First-principles data

At the r2SCAN level, PtNi₂W (Pnma) shows an ε″ (interband, 0.5 eV) of 35, an ε″ (interband, 0.75 eV) of 32, an ε″ (interband, 1 eV) of 40, an ε″ (interband, 1.25 eV) of 41, an ε″ (interband, 1.5 eV) of 33 and an ε″ (interband, 2 eV) of 40.
According to r2SCAN, Sr2ZnRuO6 (C2/m) has an E_f of -2.07 eV/atom.